{"formula": "Hg4 S1 Te3", "sg": "P3m1", "xc": "PET-OMat-S (machine-learned potential)", "volume per atom [Å^3/atom]": 34}